First-principles data

crystal & case & functional & remark & result \\
\hline
N_O defect near the interface between amorphous Al$_{2}$O$_{3}$ and the amorphous InGa$_{3}$Zn$_{2}$O$_{8}$ beneath it & layer: amorphous InGa$_{3}$Zn$_{2}$O$_{8}$, distance from interface 1: 2.5 Å, bonded atoms: 2 Ga + 2 Zn & HISS & one site in one model; a metastable level in HSE06; the same calculation in HSE06 missed its lab check & E$_{t}$ − E$_{v}$ (0/-1), a-InGa$_{3}$Zn$_{2}$O$_{8}$ 2.29 eV \\
N on O's site near the interface of amorphous HfO2 on amorphous InGa3Zn2O8 & 0.1 Å into the amorphous InGa3Zn2O8 from interface 1, at a site bonded to 2 Hf + 1 In & HSE06 & one site in one model; one charge is only metastable; the glass itself may hold the carrier; includes a wider rearrangement of the stack; not converged with the cell's size; this method missed its lab check & E$_{t}$ − E$_{v}$ (+3/+2), a-InGa$_{3}$Zn$_{2}$O$_{8}$ 2.92 eV; (+3/+2) charge transition level below the CBM of amorphous InGa$_{3}$Zn$_{2}$O$_{8}$ -0.06 eV; E$_{t}$ − E$_{v}$ (+3/+2), a-HfO$_{2}$ 2.36 eV; (+3/+2) charge transition level below the CBM of amorphous HfO$_{2}$ 3.19 eV; E$_{t}$ − E$_{v}$ (+2/-1), a-InGa$_{3}$Zn$_{2}$O$_{8}$ 2.93 eV; (+2/-1) charge transition level below the CBM of amorphous InGa$_{3}$Zn$_{2}$O$_{8}$ -0.07 eV \\